r2SCAN+rVV10 predicts that the etch step (*O)3SiH + HF(g) + H2O(g) → (*O)2SiHF + *OH + H2O(g) (HF breaking the Si-O back bond, with H2O as the proton's relay) on Si-H-terminated α-cristobalite SiO<sub>2</sub>(101) with 4.9 Si-H nm⁻² (simulation cell of 1.63 nm²) has a highest occupied orbital energy ε<sub>HOMO</sub> of the slab relative to E<sub>vac</sub> (post-step, any volatile product removed) of -7.97 eV, a lowest unoccupied eigenvalue of the reacted slab, referenced to the vacuum level, with no gas-phase products present of -0.71 eV and an outward surface dipole change per cell from before to after the step, with any gas-phase product removed of 0.03 e Å. r2SCAN+rVV10 gives the etch step (*Si)2SnF2 → the surface without it + SnF2(g) (SnF2 leaving; once the site has reacted with 1 F2; Sn in place of the reacting Si atom) on Si(100)-(2×1):F with one F per dimer atom (simulation cell of 1.18 nm²) (remark: its k-points omit Γ, so the gap may be too wide) a vacuum-referenced highest occupied eigenvalue of the slab prior to the step of -6.92 eV, a lowest unoccupied orbital energy of the initial slab on the absolute vacuum scale of -5.52 eV, a highest occupied orbital energy ε<sub>HOMO</sub> of the slab relative to E<sub>vac</sub> (post-step, any volatile product removed) of -6.70 eV and a lowest unoccupied eigenvalue of the reacted slab, referenced to the vacuum level, with no gas-phase products present of -5.78 eV. r2SCAN+rVV10 gives the etch step Cl2(g) → Cl (on a further Ge) + Cl (on a further Ge), with the surface's Ge-Ge and Ge-Ge parted, and Ge-H formed (the first reaction of Cl2 near the Ge-Ge back bond of (*Ge)2GeCl2; once the site has reacted with 1 HCl) on H-Ge(111) surface with each top Ge atom singly terminated (simulation cell of 1.25 nm²) (remark: its k-points omit Γ, so the gap may be too wide) a vacuum-referenced highest occupied eigenvalue of the slab prior to the step of -5.22 eV and a lowest unoccupied orbital energy of the initial slab on the absolute vacuum scale of -3.70 eV. r2SCAN+rVV10 gives the etch step (*N)2(*NH)SiCl + HF(g) + H2O(g) → (*N)(*NH)SiClF + *NH + H2O(g) (HF breaking the Si-N back bond (to *N), with H2O as the proton's relay) on Cl/NH-terminated β-Si<sub>3</sub>N<sub>4</sub>(0001) (6.0 Cl/nm², 6.0 NH/nm²) (simulation cell of 1.50 nm²) (remark: one edge is a state of the slab's back) a vacuum-referenced highest occupied eigenvalue of the slab prior to the step of -6.42 eV, a lowest unoccupied orbital energy of the initial slab on the absolute vacuum scale of -1.85 eV, a highest occupied orbital energy ε<sub>HOMO</sub> of the slab relative to E<sub>vac</sub> (post-step, any volatile product removed) of -6.50 eV and a lowest unoccupied eigenvalue of the reacted slab, referenced to the vacuum level, with no gas-phase products present of -1.90 eV. r2SCAN+rVV10 gives the reaction O-H* + Al(iBu)3 → O-Al(iBu)2* + isobutane (first ligand exchange) on hydroxylated α-Al2O3(0001), with 15.3 bridging OH per nm² (1.37 nm² cell) a position of the slab's highest filled level on the vacuum scale prior to the reaction step of -5.57 eV, a position of the initial slab's lowest empty electronic state relative to E<sub>vac</sub> of -0.60 eV and a change in outward electric dipole moment per cell on forming the activated complex from the unreacted surface of -0.60 e Å.